{"formula": "Mo((CH3)3CN) adsorbed on Si-terminated tetragonal MoSi2(112)", "xc": "rev-vdW-DF2", "remark": "this method missed its lab check", "E_form using solid Mo and CH4, NH3 and H2 gases as references [eV]": 2.14}